Formula & Space group & Functional & Remark & Result \\
\hline
ordered Hf$_{0.5}$Zr$_{0.5}$Cl$_{4}$ & P2, monoclinic & rev-vdW-DF2 & doubtful: it includes the strain energy of another functional's geometry & mixing enthalpy with respect to P2/c HfCl$_{4}$ and P2/c ZrCl$_{4}$ -0.174 meV per atom \\
AlGa3P4 & P-43m & PBEsol & - & bulk modulus K 85 GPa \\